Computed values

## La2MnIrN4 [P21/c]
r2SCAN results
formation energy from the elements: -0.99 eV/atom

## CoScZrO5 [Cc, No. 9]
r2SCAN+U results
formation energy from the elements: -2.93 eV/atom

## CoPd4Cu3 [Im-3m, No. 229]
r2SCAN results
formation energy from the elements: -0.10 eV/atom

## Cr3Mn2 [I4/mmm, No. 139]
r2SCAN+rVV10 results
formation energy from the elements: 0.02 eV/atom

## CrZr2AsSe4 [C2/m, No. 12]
r2SCAN+rVV10 results
formation energy from the elements: -1.11 eV/atom

## Co2GaB [P-3m1, No. 164]
r2SCAN results
formation energy from the elements: -0.01 eV/atom

## Ti4RuGe [P21/m]
r2SCAN results
formation energy from the elements: -0.57 eV/atom

## Cu2SnO5 [P21/c]
r2SCAN+rVV10 results
formation energy from the elements: -1.00 eV/atom

## V3Mn6C [I4/mmm, No. 139]
r2SCAN results
formation energy from the elements: -0.18 eV/atom

## ScC3N5 [P-1, No. 2]
r2SCAN+rVV10 results
formation energy from the elements: -0.51 eV/atom

## InGa5N4 [R-3m, No. 166]
r2SCAN results
formation energy from the elements: -0.27 eV/atom

## BaLaSn2N3 [P1, No. 1]
r2SCAN results
formation energy from the elements: -0.68 eV/atom